Simulation summary

## SiO2 (P1), B substituting for Si (site 2 of 4), 1 in 8
PBE results
lattice parameter a: 4.875 Å
unit cell dimension b: 6.811 Å
lattice parameter c: 7.090 Å
mean distance between the dopant and its 4 nearest neighbours: 1.472 Å
atomic volume change ΔΩ/Ω0: -7.667 %

## AlGa₃O₆ (Cm, No. 8)
PBEsol results
lattice parameter a: 12.15 Å
unit cell dimension b: 3.005 Å
lattice parameter c: 5.773 Å
calculated density: 5.395 g/cm³
mean NN distance: 1.857 Å
angle between the a and c axes of the conventional cell: 104.0 deg

## HgCdS2 (P63mc), Se substituting for S (next to 3 Cd and 1 Hg), 1 in 16
PBEsol results
lattice parameter a: 4.160 Å
lattice parameter c: 13.55 Å
mean distance between the dopant and its 4 nearest neighbours: 2.620 Å
atomic volume change ΔΩ/Ω0: 0.848 %

## In₂SSe (P1, No. 1)
PBE+D3(BJ) results
lattice parameter a: 3.961 Å
unit cell dimension b: 8.508 Å
lattice parameter c: 13.71 Å

## NiAs-type PtSn (P63/mmc)
PBEsol results
lattice parameter a: 4.123 Å
lattice parameter c: 5.441 Å
calculated density: 13.01 g/cm³
mean NN distance: 2.731 Å
minimum interatomic distance: 2.720 Å
measured: a = 4.1, c = 5.43 Å (NiAs type, composition may deviate from nominal), density = 13.18 g/cm³ (niggliite, nickeline group)

## KMgN₂Sc (P4̄m2, No. 115), In_Mg, 1 of 8 replaced
PBEsol results
lattice parameter a: 3.924 Å
lattice parameter c: 6.287 Å
mean distance between the dopant and its 4 nearest neighbours: 2.191 Å
atomic volume change ΔΩ/Ω0: 2.712 %

## Sn3Si5 (Pm), B substituting for Si (site 10 of 10), 5% B
r2SCAN results
lattice parameter a: 7.133 Å
unit cell dimension b: 4.059 Å
lattice parameter c: 13.71 Å
mean distance between the dopant and its 4 nearest neighbours: 2.242 Å
atomic volume change ΔΩ/Ω0: -2.766 %

## Ga₉PbPd₂ (P4/m, No. 83), far configuration
PBEsol results
lattice parameter a: 6.490 Å
lattice parameter c: 10.43 Å
shortest Pb···Pb pair distance d_min: 5.214 Å